Computed values

BaAl2Ti2O8 (space group P-3) was studied in SevenNet-l3i5 (machine-learned potential), where its G_Hill equals 26.95 GPa, its Young's modulus (Voigt–Reuss–Hill average) equals 71.24 GPa, its C11 equals 117.6 GPa, its C12 equals 54.70 GPa, its C13 equals 43.00 GPa and its C33 equals 90.29 GPa. TiSbTe (space group Immm, #71) was studied in PET-MAD-S 1.6 (machine-learned potential), where its G_Hill equals 40.73 GPa, its Young's modulus (Voigt–Reuss–Hill average) equals 103.0 GPa, its Voigt-Reuss-Hill Poisson ratio ν_VRH equals 0.264, its longitudinal sound speed in the polycrystalline material equals 4.264 km/s, its polycrystalline transverse sound velocity equals 2.414 km/s and its Debye temperature Θ_D from the average sound velocity equals 278.9 K. Mg2GeO4 (space group Imma, #74) was studied in SevenNet-l3i5 (machine-learned potential), where its G_Hill equals 72.77 GPa, its Young's modulus (Voigt–Reuss–Hill average) equals 187.6 GPa and its Voigt-Reuss-Hill Poisson ratio ν_VRH equals 0.289. Measurements on Mg2GeO4 (spinel, Fd-3m) find a shear modulus of 110 GPa (single crystal, 298 K). ZrTa5Nb4 (space group P4/mmm, #123) was studied in PET-MAD-S 1.6 (machine-learned potential), where its G_Hill equals 27.71 GPa, its Young's modulus (Voigt–Reuss–Hill average) equals 77.06 GPa, its C11 equals 140.2 GPa, its C12 equals 99.86 GPa, its C13 equals 105.6 GPa and its C33 equals 157.0 GPa.